Calculated properties

Task: estimate the r2SCAN meta-GGA result for CaPd5P2 in Immm, #71.
Answer: absorption of a small sphere in water (400 to 700 nm) 22 μm²/μm³ and absorption of a small sphere in water (700 to 1350 nm) 7.6 μm²/μm³

Task: estimate the r2SCAN+rVV10 result for MgTlSb in Pnma, #62.
Answer: bulk modulus 37 GPa

Task: estimate the r2SCAN+rVV10 shifted to the HSE06 gap result for Ba4CeS6 in R-3c, #167.
Answer: refractive index at 589 nm (across c) 2.42 and refractive index at 589 nm (along c) 2.44

Q: What does r2SCAN meta-GGA give for Sc3Zr3In2 in Pmmm?
A: The energy of formation is -0.30 eV per atom.

Q: What does r2SCAN meta-GGA give for Ag2GaAl in C2/c, #15?
A: The states at the Fermi level per eV per atom of its element (Ag 4d) is 0.052, the states at the Fermi level per eV per atom of its element (Ga 4s) is 0.11, the states at the Fermi level per eV per atom of its element (Ga 4p) is 0.29 and the states at the Fermi level per eV per atom of its element (Al 3p) is 0.28.

Task: estimate the r2SCAN meta-GGA result for Zr3Ir2PdZnAl2 in Amm2, #38.
Answer: field gradient Vzz (Pd) 7.39 ×10²¹ V/m², field gradient's asymmetry (Pd) 0.35, quadrupole coupling size (Pd) 118 MHz, highest NQR line (Pd) 34.6 MHz, field gradient Vzz (Zn) 2.72 ×10²¹ V/m² and field gradient's asymmetry (Zn) 0.27

Task: estimate the r2SCAN+rVV10 result for Tl2HgReCl8 in P-1.
Answer: hole mass (along [1−10]) 1.3 m_e

Q: What does r2SCAN+U give for CrSnMoO6 in P42nm, #102?
A: The hole mass (in the ab plane) is 3.7 m_e and the hole mass (along c) is 2.3 m_e.

Task: estimate the r2SCAN+U+rVV10 result for Tl4CrI6 in P4/mnc.
Answer: electrons per atom (filled shells, Tl 6s) 1.9, band centre from the valence band top (filled shells, Tl 6s) -4.69 eV, electrons per atom (filled shells, Tl 6p) 1.0, electrons per atom (filled shells, Cr 3d) 4.7, band centre from the valence band top (filled shells, Cr 3d) -1.91 eV and electrons per atom (filled shells, I 5p) 5.3

Task: estimate the r2SCAN shifted to the HSE06 gap result for Zn2MnS3 in Cc, #9.
Answer: refractive index at long wavelengths 2.30, electronic permittivity 5.27, refractive index at 589 nm 2.40, birefringence at long wavelengths 0.019, birefringence at 589 nm 0.027 and Abbe number 17

Q: What does r2SCAN meta-GGA give for Ti3C in Immm?
A: The elastic constant (C11) is 304 GPa, the elastic constant (C12) is 89.0 GPa, the elastic constant (C13) is 41.8 GPa, the elastic constant (C22) is 344 GPa, the elastic constant (C23) is 82.5 GPa and the elastic constant (C33) is 256 GPa.

Q: What does r2SCAN meta-GGA give for ZrCu3Ge2 in C2/m?
A: The electrons per atom (filled shells, Ge 4p) is 3.3 and the band centre from the Fermi level (filled shells, Ge 4p) is -3.91 eV.